First-principles data

Q: What does DFT-r2SCAN give for LaSc2Au4Zn (R-3m)?
A: The average Bader charge of La is 1.65 e, the average Bader charge of Sc is 1.64 e, the average Bader charge of Au is -1.30 e and the average Bader charge of Zn is 0.28 e.

Task: estimate the DFT-r2SCAN result for Ir4 La1 Si4 Y1 (P4/mmm).
Answer: average Bader charge of La 1.57 e, average Bader charge of Y 1.80 e, average Bader charge of Ir -1.56 e and average Bader charge of Si 0.72 e

Q: What does r2SCAN+rVV10 give for Fr2AgCmBr6 (Fm-3m)?
A: The average Bader charge of Fr is 0.87 e, the average Bader charge of Ag is 0.56 e, the Bader partial charge averaged over Cm sites is 1.90 e and the average Bader charge of Br is -0.70 e.

Task: estimate the DFT-r2SCAN result for B1 Ca1 Ir1 (P-6m2).
Answer: average Bader charge of Ca 1.39 e, average Bader charge of Ir -1.43 e and average Bader charge of B 0.04 e

Q: What does r2SCAN+rVV10 give for Bi3 Ce1 Na3 Se8 (R-3m)?
A: The average Bader charge of Na is 0.86 e, the average Bader charge of Ce is 1.84 e, the average Bader charge of Bi is 1.20 e and the average Bader charge of Se is -1.00 e.

Q: What does DFT-r2SCAN give for Cu2 Ge1 Pb1 S4 (I-42m)?
A: The average Bader charge of Pb is 1.12 e, the average Bader charge of Cu is 0.53 e, the average Bader charge of Ge is 1.38 e and the average Bader charge of S is -0.89 e.

Q: What does DFT-r2SCAN give for L12 Ni<sub>3</sub>Cu?
A: The average Bader charge of Ni is -0.02 e and the average Bader charge of Cu is 0.05 e.

Q: What does DFT-r2SCAN give for Na4Zr5O12 (P-3m1)?
A: The average Bader charge of Na is 0.90 e, the average Bader charge of Zr is 2.63 e and the average Bader charge of O is -1.39 e.